Calculated properties

formula  space group  theory  cell length a [Å]  cell parameter along the c axis [Å]  calculated density [g/cm³]  mean nearest-neighbor separation [Å]  shortest distance between copper and a neighbouring atom [Å]  experiment
cuprous chloride  I41/amd  PBE+D3(BJ)  6.084  8.758  4.056  2.145  2.145  CuCl (cubic, F-43m): density 4.14 g/cm³ (298 K)